First-principles data

Calculations on the dissociation of aqueous [Ge(C2O4)2(H2O)2] into H⁺ and [Ge(C2O4)2(OH)(H2O)]⁻ (ligand, in any protonation state: oxalate) with r2SCAN-D4/SMD//B3LYP-D4 with 12 explicit outer waters (remark: the same calculation in ωB97M-V/SMD missed its lab check; the method's mean absolute error on like measurements is 2.6 log units) yield an acid dissociation exponent at 25 °C of 2.2.

Calculations on the Si–Mg complex (Si_N–Mg_Si) in beta-Si3N4 [P63/m] (lowest-energy structure taken separately for each charge) with HSE (remark: not checked against measurements) yield a lowest principal elastic dipole moment at charge +1 and EF = Ev (positive sign: defect expands the lattice) of -5.4 eV, an intermediate principal value of the force dipole tensor (elastic dipole, positive for dilation of the crystal) in the +1 charge state, EF at the valence band top of 3.6 eV and a highest principal component of the elastic dipole tensor, P_max (charge state +1, Fermi level at the valence band maximum, positive for expansion of the host) of 12.5 eV.

Calculations on the reaction HCl(g) → HCl(surface, split or whole) on GaN(0001) with every outermost Ga singly capped (NH2:NH3 = 3:1), after adsorptive uptake of 7.6 HCl nm⁻² (surface area of 1.05 nm² per cell) with rev-vdW-DF2//r2SCAN+rVV10 (remark: not checked against measurements; a rebuilt layer, which a real surface needn't reach; the polar slab has an unscreened field) yield a mean energy of reaction for building up this coverage from zero of -1.41 eV and a mean energy change of the reaction on going from 5.7 nm⁻² to this coverage of -1.15 eV.

With LAK on r2SCAN geometries, we obtain for an H atom (neighbours Ga at 1.64 Å (which has 3 O), Zn at 2.11 Å (3 O); nearest O at 2.62 and 2.77 Å) at an O vacancy holding one H (charge +1; as H on metal; the missing O was bonded to 1 Ga and 3 Zn; nearest metals Ga at 1.8 Å, Zn at 2.0 Å, Zn at 2.3 Å, Zn at 2.8 Å and Ga at 3.4 Å) in a-In–Ga–Zn–O with cation ratio In:Ga:Zn = 1:3:6 (remark: such values missed their lab check, which had only other elements; a learned potential made the glass) a nuclear quadrupole coupling constant C_Q of ²H of 0.069 MHz and a quadrupolar asymmetry of 0.04.

With r2SCAN on HSE06 geometries, we obtain for the Si–Ga complex (Si_Ge–Ga_Ge) in rutile GeO2 (charge 0, spin 1/2, about Cs symmetry, nucleus: O with 3 Ge at 1.86 to 1.92 Å, 2.6 Å from the atom with the most spin, mean of 2 alike) (remark: in a test radical the isotropic part was over 25% off the all-electron value) a Fermi contact hyperfine coupling a_iso of ¹⁷O of -3.04 MHz and a ¹⁷O anisotropic HFCC A_aniso (A∥ = A_iso + 2A_aniso) of -5.50 MHz.

Calculations on the exchange reaction SiH2(OCH3)2(g) + AlH3(g) → SiH3OCH3(g) + AlH2(CH3O)(g) with PBE0-D3(BJ)//ωB97X-D3(BJ) (remark: not checked against measurements) yield a H(products) − H(reactants) at 298 K of -25.1 kJ/mol.

With harmonic transition-state theory on optB88-vdW//rev-vdW-DF2, we obtain for SiH2Cl2* dissociation to SiHCl2* + H* on the (100) face of Ni-terminated δ-Ni2Si, axes chosen so that b < a < c, carrying 5.7 Cl per nm² (in-plane cell area 1.05 nm²) (remark: the same calculation in rev-vdW-DF2 missed its lab check on clean surfaces' barriers) a common logarithm of the reaction probability per surface collision from the gas phase at 300 °C, layer blocking not included of 0.0.

Calculations on a Bi-for-Cd substitution (Bi_Cd) in ordered Mg0.75Cd0.25Te [P-43m] (chemically ordered alloy) with r2SCAN+rVV10 with HSE06 band edges (remark: such peaks were too low in GaN) yield a PL peak position for radiative hole capture by the 0 charge state of 1.07 eV.

With r2SCAN+rVV10, we obtain for the reaction HF(g) → HF(surface, split or whole) on initially bare α-MoO3(010), after adsorbing 7.0 HF per nm² (1.29 nm² cell) (remark: not checked against measurements; a rebuilt layer, which a real surface needn't reach; the slab may be too thin) a mean energy of reaction for building up this coverage from zero of -0.59 eV and a mean energy change of the reaction on going from 5.4 nm⁻² to this coverage of -0.58 eV.

With r²SCAN, we obtain for an O atom (bonded to 2 In, 1 Ga and 1 Zn at 1.84 to 2.48 Å) in a-In–Ga–Zn–O with cation ratio In:Ga:Zn = 2:3:1 (defect-free quenched configuration #7) (remark: such values missed their lab check; a learned potential made the glass) a ¹⁷O C_Q of -1.99 MHz and a quadrupolar asymmetry of 0.73.

Calculations on the O–Mg complex (O_N–Mg_Al) in AlN (charge +1, spin 1/2, about Cs symmetry, nucleus: N with 4 Al at 1.88 to 1.90 Å, 2.92 Å from the atom with the most spin) with r2SCAN on HSE06 geometries (remark: in a test radical the isotropic part was over 25% off the all-electron value) yield a ¹⁴N Fermi contact hyperfine constant of 3.15 MHz and a nitrogen-14 anisotropic hyperfine parameter (A∥ − a)/2 of 3.25 MHz.

With r²SCAN, we obtain for an O atom (bonded to 4 In; 3.54 Å from the defect) at interstitial H (charge +1; as a hydroxyl; nearest metals Ga at 2.5 Å, In at 2.7 Å, Zn at 2.8 Å, Ga at 3.1 Å and In at 3.1 Å) in a-In–Ga–Zn–O with cation ratio In:Ga:Zn = 3:2:1 (remark: such values missed their lab check; a learned potential made the glass; includes a lasting rearrangement of the glass) a ¹⁷O C_Q of -3.23 MHz and a quadrupolar asymmetry of 0.62.

With transition-state theory on r2SCAN+rVV10 with PBEsol's prefactor, we obtain for a single Pd adatom at a B step (with a triangular microfacet) of Pt(111) (remark: this method missed its lab check on barriers; the slab's magnetism may be an artefact; the prefactor is assumed, and may be tenfold off) a step-edge exchange rate per path for adatom descent at 25 °C of 0.027 s⁻¹, a step-edge exchange rate per path for adatom descent at 100 °C of 16 s⁻¹, a step-edge exchange rate per path for adatom descent at 250 °C of 25000 s⁻¹ and a step-edge exchange rate per path for adatom descent at 400 °C of 1.5e+06 s⁻¹.

Calculations on the reaction C(CH3)3* → H* + CH2C(CH3)2(g) (β-hydride elimination; the group's β H atom goes to the As atom that bore the alkyl) at two atoms of one trimer (As-C(CH3)3 and bare As) on otherwise clean GaAs(111)B-2×2 (A = 1.66 nm² per surface cell) with r2SCAN+rVV10 (remark: not checked against measurements; other bonds change too; the initial surface has a lower form) yield an overall reaction energy, products separated of 1.02 eV and a ΔEr to the adsorbed product state, prior to desorption of 0.69 eV.

With r2SCAN+rVV10//rev-vdW-DF2, we obtain for HCOOH* → COOH* + H* on Ru(10-15) with 0.6 p-cymene molecules per nm² preadsorbed (1.69 nm² cell, cymene: p-cymene) (remark: the same calculation in rev-vdW-DF2 missed its lab check on clean surfaces' barriers; an adsorbed state may be short-lived; the search may have missed a lower arrangement of the layer) an Ea from the adsorbed reactant of 0.45 eV.

With r2SCAN+rVV10, we obtain for a single silver adatom at an A-type step, with its square microfacet, on Rh(111) (remark: this method missed its lab check on barriers; the slab's magnetism may be an artefact) a diffusion barrier for hops on the terrace above the step of 0.088 eV, a ledge diffusion barrier, hopping at the foot of the step of 0.294 eV, a hopping barrier for interlayer transport down the step, measured from the upper-edge site of 0.400 eV and an ESB for a descending hop (descent transition state relative to terrace transition state) of 0.364 eV.

Calculations on cleavage of the Si–O bond in Si(CH3)3-OSiH3, a molecular model of low-k organosilicate glass, by aqueous H3PO4 + H3O⁺ (with 3 extra waters treated explicitly, 1 mol L⁻¹ preassembled etchant, direct pathway involving no adduct) with LC-ωPBE-D3(BJ)/SMD//B3LYP-D4 (remark: this method missed its lab check; the change with temperature is unreliable) yield a log10 of the Eyring rate constant per bond (s⁻¹) at 80 °C and 1 M preassociated etchant of -2.7 and a log10 of the Eyring rate constant per bond (s⁻¹) at 160 °C and 1 M preassociated etchant of -1.6.

With r2SCAN on HSE06 geometries, we obtain for the Ta–Sc complex (Ta_Hf–Sc_Hf) in ferroelectric orthorhombic HfO2 (charge +1, spin 1/2, about C1 symmetry, nucleus: Sc with 7 O at 2.10 to 2.30 Å, part of the defect, 2.15 Å from the atom with the most spin) (remark: transition-metal guests' couplings missed their lab check; the electron may be partly the host's own) an isotropic ⁴⁵Sc hyperfine coupling constant A_iso of -17.0 MHz and an axial ⁴⁵Sc HFC parameter b (A∥ = A_iso + 2b) of -0.35 MHz.

Calculations on gaseous InBrI (name: bromoiodoindium) with binary-encounter-Bethe (BEB) theory on G0W0 levels//ωB97X-D3(BJ) (remark: not checked against measurements) yield an electron energy at the ionization cross section maximum of 58 eV.

Calculations on CoPtO2 delafossite with r²SCAN (remark: not checked against measurements) yield a (ρ₀λ)_a, constant mean free path of 14.7 ×10⁻¹⁶ Ω m², a product of bulk resistivity and electron mean free path for current along c, with constant mean free path of 33800 ×10⁻¹⁶ Ω m² and a direction-averaged ρ₀λ product (constant mean free path approximation) of 22.1 ×10⁻¹⁶ Ω m².

Calculations on one H2O molecule in amorphous TiSi2O6 (at one cell's bottleneck, in a ring of 4 Ti, 6 Si and 10 O atoms, centred 2.05 Å from the nearest atom of the undisturbed glass, closest contact H to O 1.82 Å) with r2SCAN on r2SCAN+rVV10 geometries (remark: not checked against measurements; a learned potential made the glass; a lower path may be missing) yield a bottleneck energy of the easiest permeation path through the glass, relative to the permeant in vacuum of 0.27 eV and an activation energy for diffusion, from the most stable site to the top of the easiest path through the glass of 1.17 eV.

Calculations on Cl-covered diamond(100) at 11.9 Cl atoms/nm², starting from the clean (2×1) symmetric-dimer surface (surface area of 1.01 nm² per cell) with HSE06//r2SCAN+rVV10 (remark: r2SCAN+rVV10 missed its lab check on level shifts; r2SCAN+rVV10's magnetism here may be an artefact) yield a highest occupied energy level in the top half of the slab with respect to vacuum of -6.37 eV and an E_CBM − E_vac for the slab's top half of -3.06 eV.

With RPBE, we obtain for a single Zn atom adsorbed on Ta(100) (remark: the same calculation in r2SCAN+rVV10 missed its lab check on barriers) an activation energy for adatom hopping along the easiest direction of 0.431 eV.

Calculations on heavily Zn-doped InAlP2 (P-4m2) with 3.12% substitution on the Al sublattice (3.4×10²⁰ cm⁻³) (chemically ordered alloy, periodic neutral impurities, r2SCAN lattice of the undoped host, spin-orbit coupling neglected) with r²SCAN (remark: not checked against measurements) yield a Fermi level position below the VBM in a rigid-band model of the undoped host with the same number of holes of 0.151 eV and a density of states at EF with the host bands unperturbed and EF shifted to give the same hole concentration of 4.2e+21 per eV per cm³.

Calculations on the reaction Te-O + H2O → Te-OH + H-O of one molecule with one Te-O bond in TeO2 in the amorphous state (pristine network before the molecule arrives, at one representative 2.02 Å bond from the attacked Te in its TeO4 unit to the leaving O, which bridges 2 Te at 119°) with r2SCAN+rVV10 (remark: a learned potential made the glass) yield a QTAIM charge of the attacked Te center of 2.35 e and a q_Bader(leaving O) of -1.22 e.

Calculations on the vacancy–Si complex (V_C–Si_C) in 4H-SiC (lowest-energy structure taken separately for each charge) with r²SCAN (remark: not checked against measurements) yield a relaxation volume in charge state 0 of 13.0 Å3, a slope of the defect formation energy versus biaxial strain in the (001) plane (tensile positive) for charge state 0 of -370 meV/%, a strain derivative of the defect formation energy for uniaxial stress along [100] (tensile strain positive), charge state 0, minimum over defect orientations of -214 meV/% and a strain derivative of the defect formation energy for uniaxial stress along [100] (tensile strain positive), charge state 0, maximum over defect orientations of -17 meV/%.

Calculations on an N dangling bond (backed by three Ga) with added F near the interface of SiO2 on the polar faces of GaN (1.1 Å into the GaN from interface 2, the N face, (000-1), of GaN against SiO2) with HSE (remark: one site in one model; the site was built around H, so may be tight; a lower structure may be missing; not checked against measurements) yield a ΔE_rxn for passivation at EF = (EC + EV)/2 of GaN (molecular F2 reservoir, negative = exothermic) of -1.45 eV and a ΔEr of passivation by HF releasing 1/2 H2 (ΔEr < 0 exothermic), EF = midgap of GaN of 1.46 eV.

Calculations on the coherent twin boundary on (111) in AlSb [F-43m] (a rotation twin, repeated every 36 Å) with HSE06 on r2SCAN geometries (remark: not checked against measurements; a shift away from the gap comes only from the repetition) yield a calculated bandgap narrowing of 0.006 eV, a valence band maximum relative to that of the perfect crystal of 0.010 eV and a conduction band minimum relative to that of the pristine bulk of 0.005 eV.

With PBEsol on HSE06 geometries, we obtain for a La-for-Hf substitution (La_Hf) in ordered Hf0.5Zr0.5O2 [Pc] (polar orthorhombic phase, Hf and Zr in alternate (001) planes, charge +1, spin 1, about C1 symmetry, nucleus: Zr with 7 O at 2.03 to 2.28 Å, 8.3 Å from the atom with the most spin) (remark: a lower, rearranged state exists; the defect's images may have set the spin's place; the isotropic part lacks core polarization) a ⁹¹Zr anisotropic hyperfine coupling constant b (A∥ = a + 2b) of -2.95 MHz.

Calculations on C on O's site with added H near the interface of amorphous SiO2 on β-Ga2O3(-201) (site 3.2 Å deep in the β-Ga2O3 layer from interface 1) with r²SCAN (remark: one site in one model; shallow levels aren't counted; the passivant doesn't stay bonded at the defect; includes a wider rearrangement of the stack; its depth differs with its charge) yield a preferred charge state for Fermi level at VBM (β-Ga2O3) of 7 e and a stable defect charge with Fermi energy at the conduction band bottom of β-Ga2O3 of -1 e.

Calculations on the Si-O bond cleavage of SiH3-OH by aqueous OH⁻ (3 additional explicit water molecules, 1 M etchant, associative mechanism) with LC-ωPBE-D3(BJ)/SMD//B3LYP-D4 (remark: this method missed its lab check) yield a Gibbs free energy of the reactant complex relative to the separated reactants at 25 °C of -5.5 kJ/mol, a Gibbs energy of activation Δ‡G for TS1 measured from the isolated reactants (formation of the Si-O bond, 25 °C) of 45.1 kJ/mol, a Gibbs free energy of the intermediate (adduct) relative to the separated reactants at 25 °C of 15.6 kJ/mol, a ΔG of TS2 vs. separated reactants (Si–O cleavage, 25 °C) of 44.6 kJ/mol and a ΔGPC relative to isolated reactants (T = 25 °C) of -10.6 kJ/mol.

Calculations on an In atom (bonded to 5 O; 3.55 Å from the defect) at interstitial H (charge -1; as H on metal; nearest metals In at 1.9 Å, In at 2.5 Å, In at 2.5 Å, Zn at 2.5 Å and Ga at 2.7 Å) in amorphous In-Ga-Zn oxide (In:Ga:Zn = 2:1:3) with r²SCAN (remark: such values missed their lab check, which had only other elements; a learned potential made the glass; usually not the lowest form at this charge) yield a ¹¹⁵In NMR quadrupolar coupling parameter C_Q of 276 MHz and a quadrupolar asymmetry of 0.36.